Relaxed structures from a DFT study of a free-standing (100) film of 8 cation layers cut from rock salt (Fm-3m) MgO; 2×2 cell, with 2 HCl taken up on each face per 35 Å² cell

They can include metastable forms, forms that only their symmetry keeps from distorting, and reference structures, such as a clean host or a free molecule. Many lattices were held, and may come from another functional. Learned potentials proposed many of the starting structures, and made any amorphous part.

A film (4 Cl, 4 H, 32 Mg and 32 O atoms), relaxed in r2SCAN+rVV10:
72
Lattice="5.9211 0 0 0 5.9211 0 0 0 33.8" pbc="T T F"
Cl 4.862 4.105 6.977
Cl 1.51 2.075 7.136
H 0.012 3.244 7.06
H 2.82 2.882 8.546
Mg 1.408 1.427 9.54
O 3.008 2.993 9.517
Mg 4.513 4.491 9.571
O 0.001 0.003 9.712
O 2.969 0.005 9.657
Mg 4.502 1.438 9.692
O 0.004 2.968 9.74
Mg 1.429 4.496 9.688
Mg 2.963 0.005 11.735
Mg 0.004 0.004 11.77
O 1.502 1.494 11.755
O 4.424 1.495 11.763
Mg 0.004 2.963 11.755
Mg 2.96 2.962 11.818
O 1.503 4.434 11.761
O 4.424 4.433 11.756
O 0.002 0.003 13.852
O 2.963 0.003 13.861
Mg 1.484 1.481 13.856
Mg 4.441 1.481 13.862
O 0.003 2.964 13.858
O 2.962 2.964 13.874
Mg 1.484 4.446 13.862
Mg 4.441 4.446 13.855
Mg 0.002 0.003 15.956
Mg 2.963 0.003 15.955
O 1.482 1.482 15.955
O 4.444 1.482 15.954
Mg 0.002 2.963 15.954
Mg 2.963 2.963 15.959
O 1.481 4.444 15.956
O 4.444 4.444 15.955
O 0.002 0.005 18.048
Mg 4.447 1.479 18.05
O 2.964 2.962 18.049
Mg 1.478 4.447 18.048
O 2.964 0.004 18.053
Mg 1.479 1.48 18.051
O 0.001 2.961 18.05
Mg 4.448 4.448 18.051
Mg 2.962 0.005 20.147
Mg 0.002 2.958 20.143
Mg 2.963 2.961 20.123
O 1.472 4.449 20.127
O 4.454 4.451 20.143
Mg 0.004 0.01 20.165
O 1.476 1.479 20.153
O 4.451 1.477 20.159
O 2.957 2.987 22.135
Mg 1.503 4.405 22.182
Mg 4.42 4.402 22.233
Mg 1.526 1.539 22.291
Mg 4.4 1.53 22.271
O 0.014 2.988 22.305
O 0.025 5.903 22.279
O 2.943 5.888 22.271
Mg 5.918 0.12 24.316
O 4.438 1.439 24.297
Mg 2.952 5.891 24.287
O 1.49 1.489 24.395
Mg 5.911 2.878 24.421
O 4.495 4.555 24.356
O 1.361 4.488 24.604
H 4.432 4.346 25.318
Mg 3.076 2.176 25.529
H 1.54 4.649 25.553
Cl 2.82 0.119 26.79
Cl 4.916 3.11 26.823

A film (4 Cl, 4 H, 32 Mg and 32 O atoms), relaxed in r2SCAN+rVV10:
72
Lattice="5.9211 0 0 0 5.9211 0 0 0 33.6" pbc="T T F"
Cl 1.619 0.471 6.983
Cl 4.546 4.293 7.016
H 3.158 3.016 8.255
Mg 0.682 4.553 8.274
H 2.855 5.906 8.489
O 2.999 2.836 9.205
Mg 1.388 1.465 9.386
O 0 2.965 9.411
O 3.066 0.05 9.451
Mg 4.552 1.472 9.49
Mg 4.401 4.428 9.52
O 5.87 5.914 9.508
O 1.5 1.49 11.501
O 4.415 1.5 11.526
Mg 0.051 3.002 11.515
O 4.4 4.419 11.535
Mg 0.042 5.876 11.534
Mg 2.917 2.978 11.622
Mg 2.914 5.896 11.572
O 1.499 4.433 11.669
O 5.911 0.006 13.645
Mg 4.444 1.481 13.639
O 2.964 0.009 13.661
Mg 1.472 1.479 13.661
O 2.962 2.949 13.677
O 5.914 2.953 13.651
Mg 1.474 4.44 13.681
Mg 4.44 4.438 13.657
Mg 2.962 0.004 15.751
Mg 5.914 0.003 15.752
O 1.475 1.478 15.753
O 4.44 1.479 15.755
Mg 2.961 2.956 15.755
Mg 5.915 2.956 15.752
O 1.476 4.442 15.755
O 4.439 4.441 15.751
O 2.959 0.001 17.849
O 5.917 0.002 17.845
Mg 1.474 1.476 17.849
Mg 4.442 1.476 17.848
O 2.959 2.959 17.845
O 5.917 2.958 17.847
Mg 1.473 4.444 17.845
Mg 4.442 4.444 17.849
Mg 2.956 0.001 19.943
O 1.47 1.475 19.949
Mg 2.958 2.957 19.919
Mg 5.918 2.954 19.939
O 1.466 4.445 19.923
O 4.448 4.447 19.939
Mg 5.919 0.006 19.961
O 4.444 1.473 19.955
O 2.95 2.982 21.931
Mg 1.495 4.4 21.977
Mg 4.412 4.397 22.028
Mg 1.519 1.535 22.085
Mg 4.393 1.525 22.065
O 0.007 2.983 22.099
O 0.017 5.898 22.074
O 2.935 5.883 22.065
Mg 5.91 0.114 24.11
O 4.43 1.433 24.091
O 4.487 4.549 24.149
Mg 2.944 5.885 24.081
O 1.482 1.483 24.188
Mg 5.902 2.872 24.215
O 1.352 4.482 24.397
H 4.423 4.34 25.111
Mg 3.068 2.168 25.323
H 1.531 4.643 25.347
Cl 2.81 0.112 26.584
Cl 4.907 3.104 26.617
